{"formula": "CuCr₃TiTe₈", "sg": "R3m", "xc": "SevenNet-l3i5 (machine-learned potential)", "ΔE_f [eV/atom]": -0.35}
{"formula": "Sn₆SiGe₃", "sg": "Imm2", "xc": "DFT (PBEsol)", "ΔE_f [eV/atom]": 0.06}
{"formula": "ZrPtIn", "sg": "F-43m", "xc": "r2SCAN meta-GGA", "ΔE_f [eV/atom]": -0.86}
{"formula": "Fe₄MnV₅", "sg": "P4/mmm", "xc": "r2SCAN meta-GGA", "remark": "doubtful", "ΔE_f [eV/atom]": -0.10}
{"formula": "WZnN₂", "sg": "P6₃mc", "xc": "MACE-MPA-0 (machine-learned potential)", "ΔE_f [eV/atom]": -0.25}
{"formula": "Sn₅PbTe₆", "sg": "C2/m", "xc": "PET-OMat-S (machine-learned potential)", "ΔE_f [eV/atom]": -0.31}
{"formula": "Ga₅AlIn₂P₆Sb₂", "sg": "Pm", "xc": "PET-OMAD-S (machine-learned potential)", "ΔE_f [eV/atom]": -0.23}
{"formula": "NiPt₃S₈", "sg": "R-3m", "xc": "r²SCAN+D3(BJ)", "ΔE_f [eV/atom]": -0.46}
{"formula": "Fe3Al4", "sg": "C2/m", "xc": "HSE06 hybrid DFT", "remark": "doubtful: it includes the strain energy of another functional's geometry", "ΔE_f [eV/atom]": -0.17}
{"formula": "HfRuGa", "sg": "P-62m", "xc": "SevenNet-l3i5 (machine-learned potential)", "ΔE_f [eV/atom]": -0.61}
{"formula": "TaSiGe", "sg": "P3₁12", "xc": "HSE06 hybrid DFT", "ΔE_f [eV/atom]": -0.39}
{"formula": "BiIrZr₆Sb", "sg": "P-6", "xc": "TM", "ΔE_f [eV/atom]": -0.67}
{"formula": "InNiY", "sg": "P-62m", "xc": "MACE-MPA-0 (machine-learned potential)", "ΔE_f [eV/atom]": -0.52}
{"formula": "Sn₂CdAg₂Au₄", "sg": "Cm", "xc": "r²SCAN+SOC", "remark": "doubtful: it includes the strain energy of another functional's geometry", "ΔE_f [eV/atom]": -0.05}
{"formula": "Cs2Tl3I2Br3", "sg": "C2/m", "xc": "optB88-vdW", "remark": "doubtful: it includes the strain energy of another functional's geometry", "ΔE_f [eV/atom]": -1.50}
{"formula": "Sc₆N₅", "sg": "C2/m", "xc": "DFT (PBEsol)", "ΔE_f [eV/atom]": -1.93}
{"formula": "MoOBrCl₃", "sg": "P1", "xc": "DFT-LDA", "remark": "doubtful: it includes the strain energy of another functional's geometry", "ΔE_f [eV/atom]": -1.41}
{"formula": "ZnAuCa₄", "sg": "P4/mmm", "xc": "DFT (PBEsol)", "ΔE_f [eV/atom]": -0.35}
{"formula": "SnGeSe2S", "sg": "P21", "xc": "DFT-LDA", "remark": "doubtful: it includes the strain energy of another functional's geometry", "ΔE_f [eV/atom]": -0.37}
{"formula": "Pt₂Ti", "sg": "Immm", "xc": "vdW-DF-cx", "remark": "doubtful: it includes the strain energy of another functional's geometry", "ΔE_f [eV/atom]": -0.89}
{"formula": "Ga₂Au₈Sb", "sg": "C2/m", "xc": "MACE-MPA-0 (machine-learned potential)", "ΔE_f [eV/atom]": -0.06}
{"formula": "antifluorite potassium polonide", "xc": "r²SCAN+D4", "remark": "doubtful: it includes the strain energy of another functional's geometry", "ΔE_f [eV/atom]": -1.06}
{"formula": "Ca₂BaBr₆", "sg": "P-31m", "xc": "r²SCAN+D3(BJ)+SOC", "remark": "doubtful: it includes the strain energy of another functional's geometry", "ΔE_f [eV/atom]": -2.55}
{"formula": "CuIr₃", "sg": "P4/mmm", "xc": "HSE06 hybrid DFT", "ΔE_f [eV/atom]": 0.09}
{"formula": "Ba4Ga6Al8SiGe", "sg": "I-42m", "xc": "SG4", "ΔE_f [eV/atom]": -0.38}
{"formula": "NiRh₄", "sg": "I4/m", "xc": "SevenNet-l3i5 (machine-learned potential)", "ΔE_f [eV/atom]": 0.06}
{"formula": "Cu₂NiSi", "sg": "I-4m2", "xc": "MS-B86bl", "remark": "doubtful: it includes the strain energy of another functional's geometry", "ΔE_f [eV/atom]": -0.20}
{"formula": "BaSb₂B₂O₇", "sg": "R32", "xc": "MACE-MPA-0+D3(BJ) (machine-learned potential)", "ΔE_f [eV/atom]": -2.31}
{"formula": "InSc₄C₂S", "sg": "P-6m2", "xc": "HSE06 hybrid DFT", "remark": "doubtful: it includes the strain energy of another functional's geometry", "ΔE_f [eV/atom]": -1.12}
{"formula": "YScIn2N4", "sg": "C2/m", "xc": "optB88-vdW", "remark": "doubtful: it includes the strain energy of another functional's geometry", "ΔE_f [eV/atom]": -0.94}
{"formula": "SnNi₆Rh₈Ge", "sg": "Cmmm", "xc": "DFT (PBEsol)", "ΔE_f [eV/atom]": -0.08}
{"formula": "In₂AuSc₃", "sg": "P4/mmm", "xc": "r²SCAN+SOC", "remark": "doubtful: it includes the strain energy of another functional's geometry", "ΔE_f [eV/atom]": -0.67}